1. Na2SrPbBr6 in R3: PET-OMat-S (machine-learned potential) G_Hill 6.94 GPa, VRH Young's modulus 18.40 GPa, C11 26.52 GPa, C12 13.30 GPa, C13 13.84 GPa, C33 24.35 GPa
2. Hf2NbAu in P4/mmm: PET-MAD-S 1.6 (machine-learned potential) G_Hill 38.51 GPa, VRH Young's modulus 104.9 GPa, C11 149.6 GPa, C12 134.6 GPa, C13 100.4 GPa, C33 171.3 GPa
3. InAl2BAs4 in Amm2, No. 38: GGA-PBEsol G_Hill 39.87 GPa, VRH Young's modulus 100.9 GPa, Poisson's ratio (Hill) 0.266, Vickers hardness (empirical model) 6.021 GPa, vL (polycrystal) 5.212 km s⁻¹, polycrystalline shear wave velocity 2.944 km s⁻¹
4. K4InIBr4 in I4/m, No. 87: PET-MAD-S 1.6+D3(BJ) (machine-learned potential) G_Hill 7.79 GPa, VRH Young's modulus 20.17 GPa, C11 35.28 GPa, C12 9.48 GPa, C13 4.28 GPa, C33 40.51 GPa
5. Mg2Sc3Ag in P4/mmm: PET-OMat-S (machine-learned potential) G_Hill 24.66 GPa, VRH Young's modulus 64.23 GPa, C11 72.09 GPa, C12 50.10 GPa, C13 46.50 GPa, C33 60.38 GPa
6. ordered LuSc0.5In0.5N2 in P4/mmm, No. 123: GGA-PBEsol G_Hill 134.2 GPa, VRH Young's modulus 324.8 GPa, C11 359.6 GPa, C12 99.44 GPa, C13 98.31 GPa, C33 367.6 GPa
7. Pd5PtAg2 in Immm: EAM (force field) G_Hill 48.73 GPa, VRH Young's modulus 133.9 GPa, maximum zone-centre vibrational frequency of the computational cell 223.8 cm-1, mixing enthalpy with respect to Cmmm Pd3Ag and Cmmm Pt3Ag 19.56 meV atom⁻¹, Poisson's ratio (Hill) 0.374, vL (polycrystal) 4.316 km s⁻¹
8. ordered KNa0.5Li0.5S0.5Se0.5 in Pmm2, No. 25: vdW-DF-C09 G_Hill 14.69 GPa, VRH Young's modulus 37.27 GPa, Poisson's ratio (Hill) 0.269, vL (polycrystal) 4.363 km s⁻¹, polycrystalline shear wave velocity 2.454 km s⁻¹